At the DFT (PBEsol) level, NaLiCa2In2F12 in P3 shows an E_mix (ref. NaCaInF6 and LiCaInF6, both P3) of 2.799 meV atom⁻¹.